Computed values

## a-SiO₂ surface, OH coverage 4.1 nm⁻², etch step (*O)3SiF + HF(g) → (*O)2SiF2 + *OH (HF breaking the Si-O back bond), reactant-state bonds at one Si centre: r(Si–F) = 1.59 Å, r(Si–O) = 1.60/1.63/1.63 Å, cell area = 1.45 nm²
ωB97M-V//r2SCAN+rVV10 results
remark: not checked against measurements; one patch of a glass that a learned potential made; one site of one small amorphous model; the reference surface relaxed to a lower form; the surface is metastable, as it has a lower form
energy of adsorption before the reaction step (negative if bound): -0.50 eV
energy of the product relative to the separated reactants: -1.06 eV
ΔE (separated reactants → product, best site): -1.61 eV

## polar orthorhombic (Pca21) Hf₀.₅Zr₀.₅O₂ with Ce on 12.5% of the cation sites, (001) layer biaxially strained by -2%, one Hf₁₄Zr₁₄Ce₄O₆₄ quasirandom cell, no configurational averaging
r2SCAN meta-GGA results
remark: not checked against measurements
εr^S (static, mean): 24.5
out-of-plane static dielectric constant at fixed strain: 27.3
average high-frequency dielectric constant ε∞: 5.15
εaa(0) at fixed strain, a being the long axis: 21.2
clamped static relative permittivity along b: 25.0
clamped static relative permittivity along the polar axis c: 27.3

## a single Ti adatom on Ru(0001), with a full layer of H in fcc hollows
rev-vdW-DF2 results
remark: the same calculation in r2SCAN+rVV10 missed its lab check on metal adatoms
ΔE_ads from the free atom (negative = exothermic): -5.385 eV

## phosphosilicate glass with one P to eight Si (modelled as Si32P4O74), reaction Si-O + HF → Si-F + H-O of one molecule with one Si-O bond, at one 1.63 Å bond picked for a low product, with the attacked Si bonded to 4 O, and the leaving O to 2 Si at an angle of 156° to the bond
r2SCAN on r2SCAN+rVV10 geometries results
remark: barely checked against measurements; the glass is a bond-switching model; probably about 0.2 eV too low, to judge by coupled cluster on molecules
transition state energy ETS (referenced to the free gas and pristine glass): 1.18 eV
E_act with respect to the molecule's most favorable state next to the bond: 1.08 eV